Computed values

| Formula | Space group | Case | Theory | Remark | Result |
|---|---|---|---|---|---|
| bare CoSi2(111) slab whose topmost trilayer is Si–Co–Si | - | C atom (bonded to 3 H and C; C-C 1.52 Å) of intact adsorbed acetylacetone (enol), adsorption density 0.91 nm⁻² | r²SCAN ΔSCF on r²SCAN+rVV10 geometries | its lab check passed, but had no case like this | core-level C 1s binding energy (from the Fermi level, calibrated to one measured line) 284.24 eV |
| gas-phase reaction CH2Cl2 → CHCl2 + H | - | - | CCSD(T)//PBE0-D3(BJ) | - | bond dissociation enthalpy at 298 K 401.6 kJ/mol |
| CoSi | P2_13, No. 198 | 0.2 atomic percent excess cobalt | RPBE + transition-state theory with r²SCAN vibrations | the same calculation in r2SCAN missed its lab check on diffusion in compounds; a lower path may exist | Arrhenius activation energy at 300 °C of the net-transport (not tracer) diffusivity of whole formula units 1.84 eV; log10 of the net-transport (not tracer) diffusivity of whole formula units in cm²/s at 100 °C -30.0; log10 of the net-transport (not tracer) diffusivity of whole formula units in cm²/s at 300 °C -21.3; log10 of the net-transport (not tracer) diffusivity of whole formula units in cm²/s at 400 °C -18.9 |
| In-Ga-O in the amorphous phase (In:Ga at. ratio 3:1) | - | O atom (bonded to 2 In and 1 Ga; 3.50 Å from the defect) at an O vacancy holding one H (charge -1; as H on metal; the missing O was bonded to 3 In and 1 Ga; nearest metals Ga at 1.3 Å, In at 1.7 Å, In at 2.6 Å, In at 2.6 Å and In at 3.7 Å) | r²SCAN | such values missed their lab check; a learned potential made the glass; metals trap two of the electrons, and in HSE06 such forms are almost never as stable as charge +1 | quadrupole coupling C_Q of ¹⁷O 5.59 MHz; field-gradient asymmetry η 0.37 |
| adsorption structure of HBr on bare, non-hydroxylated β-Si3N4(0001) | - | molecular adsorption, coverage 0.67 nm⁻² | rev-vdW-DF2//r²SCAN+rVV10 | not checked against measurements; the surface is metastable, as it has a lower form; at best metastable, as a reacted form is lower in r2SCAN+rVV10 | adsorption energy (negative if bound) -0.79 eV |
| diamond cubic Si | Fd-3m | interstitial N next to interstitial O, charge -1, Cs symmetry, local vibrational mode: the 2nd highest of 5 | HSE06 at r²SCAN's lattice | - | harmonic wavenumber (64-site cell, one k-point) 980 cm-1 |
| the gas-phase reaction Si(iBu)(OMe)3 → SiH(OMe)3 + Me2C=CH2 | - | - | r²SCAN-D4//PBE0-D3(BJ) | not checked against measurements | reaction enthalpy at 298 K 118.0 kJ/mol |
| F-covered monoclinic HfO2(-111), 18.3 F atoms/nm² | - | ligand transfer F* + Hhfac → hfac* + HF, which hands hfac to a top Hf atom (originally bonded to 5 F and 3 O), lateral cell area of 1.31 nm² | RPBE//r²SCAN+rVV10 | not checked against measurements; includes a rearrangement after desorption; the starting site has a lower form; the surface is metastable, as it has a lower form | desorption energy of the gaseous product -0.13 eV |
| Ag | Fm-3m, No. 225 | - | r²SCAN | not checked against measurements | bulk ballistic conductance per area at 300 K (along [1-10]) 0.907 ×10¹⁵ S/m² |
| gas-phase dissociation GeCl3(NMe2)⁻ → GeCl3⁻ + NMe2 | - | - | ωB97M-V//ωB97X-D3(BJ) | not checked against measurements | dissociation energy at 0 K 0.57 eV |
| In-Ga-Zn oxide (amorphous, 1:1:2 metal atomic ratio) | - | In atom (bonded to 4 O; to 5 O without the defect; 2.82 Å from the defect) at an O vacancy (charge +2; the missing O was bonded to 3 In and 1 Zn; nearest metals In at 2.1 Å, In at 2.2 Å, Zn at 2.4 Å, In at 2.8 Å and Zn at 3.5 Å) | r²SCAN | not checked against measurements; a learned potential made the glass; includes a lasting rearrangement of the glass; without the cell's charged background, about 0.2 eV higher per unit of positive charge; with the core hole its sign may differ | initial-state In 1s binding-energy shift (relative to its element's mean in the defect-free film) 0.76 eV; initial-state In 1s binding-energy shift (relative to the same atom without the defect) 0.36 eV |
| gaseous (SiF3)2O | - | name: hexafluorodisiloxane | ωB97X-D3(BJ) | - | Hirshfeld charge on each F atom -0.17 e; Hirshfeld charge on each Si atom 0.69 e; Hirshfeld charge on the O atom -0.34 e |
| InAl7N8 | Cm | As on Al's site, an ordered alloy, on the 2a site with 4 N neighbours at a mean 1.91 Å | HSE06 | a charge may not be stable; the host's gap may be too narrow | transition level above valence band (0/-1) 4.19 eV; transition level below conduction band (0/-1) 0.36 eV; transition level above valence band (-1/-2) 4.22 eV; transition level below conduction band (-1/-2) 0.33 eV |
| a Ge dangling bond (backed by three Ge) near the interface of Al2O3 on Ge(001) | - | 0.7 Å into the Ge from interface 1, the upper (001) face of Ge against Al2O3, total charge +1, reaction: among the atoms of Ge-H + H in a bond of the channel, a step that breaks Ge-Ge, Ge-H, Ge-O and Ge-H and forms Ge-Ge, Ge-O and O-H | HISS + transition-state theory with a kT/h prefactor | one path at one site in one model; a more direct path may be much lower; an end point may not be fully relaxed; more than one step, with one saddle converged; the path dips below its end; not checked against measurements | log10 of the zero-point-corrected reverse rate per second (at 125 °C) -10.5; log10 of the zero-point-corrected reverse rate per second (at 400 °C) -0.7 |
| pristine GaN(10-10) | - | C atom (in CH3; bonded to 3 H, and to N of the surface) of reacted InMe3 (split into CH3In (on Ga and N), CH3 (on N) and CH3 (on Ga)), adsorption density 1.01 nm⁻² | r²SCAN on r²SCAN+rVV10 geometries | other products may be lower | Bader charge of C (ground state) 0.28 e; Bader charge of C (with the core hole, counting its charge) -0.79 e; adsorbate's gain of Bader electrons with the core hole (which overstates the charge transfer) 0.55 |
| Si-for-Cu substitution in amorphous Cu50Ta50 | - | avg. over sites | PBEsol on r²SCAN geometries | not checked against measurements; a learned potential made the glass; only 2 sites gave a value; sites were chosen for an easy hop of the host's atom | binding energy to a neighbouring Cu vacancy (positive if they attract) 0.23 eV; barrier to hop into a neighbouring Cu vacancy 0.83 eV |